Q: What does r2SCAN+U give for Cr2TiV2O10 (P21/c)?
A: The theoretical smallest direct gap is 2.20 eV.

Q: What does Boltzmann equation in r2SCAN give for GaGe4IrRe2 (#118) (temperature: 300)?
A: The average κ_L (r2SCAN, 300 K) is 1.98 W/m-K, the smallest eigenvalue of the κ_L tensor at 300 K (r2SCAN-BTE) is 1.64 W/m-K, the lattice thermal conductivity anisotropy ratio κ_max/κ_min at 300 K (BTE, r2SCAN) is 1.30, the average frequency-normalised phonon broadening at 300 K at the r2SCAN level is 2.1 % and the Wigner coherence term as a fraction of the total lattice thermal conductivity at 300 K (r2SCAN, Boltzmann transport) is 21.46 %.

Task: estimate the Meep, on r2SCAN with the gap of HSE06 result for Ba3HfTa2S9 (P63/mmc).
Answer: wire grid polarizer contrast ratio at 248 nm 32.5 dB and transmittance of the wire-grid polariser at a wavelength of 248 nm 45 %

Task: estimate the r2SCAN+U result for Cu2GeO8Pb2SiTl2 (#2).
Answer: compression modulus 19 GPa

Q: What does r2SCAN meta-GGA give for the B2BeP4Si (100) surface (#82)?
A: The surface energy per unit area is 1.57 J/m².

Q: What does r2SCAN meta-GGA give for PdRhW (#44)?
A: The G-modulus is 126 GPa and the Young's modulus E is 329 GPa.

Task: estimate the DFT (PBEsol) result for Cs6Ge6Tl6Zn (#148).
Answer: density ρ 5.84 g/cm^3 and energy above the convex hull of competing phases 26 meV/atom

Task: estimate the Boltzmann equation in r2SCAN+rVV10 result for Bi3S6Sc (#148).
Answer: Wigner coherence term as a fraction of the total lattice thermal conductivity at 300 K (r2SCAN, Boltzmann transport) 24.22 %, lattice thermal conductivity anisotropy ratio κ_max/κ_min at 300 K (BTE, r2SCAN) 1.14, smallest eigenvalue of the κ_L tensor at 300 K (r2SCAN-BTE) 1.25 W/m-K, average phonon linewidth-to-frequency ratio at 300 K from the Boltzmann transport equation with r2SCAN 5.35 % and κ_l,avg (300 K, phonon BTE, r2SCAN) 1.36 W/m-K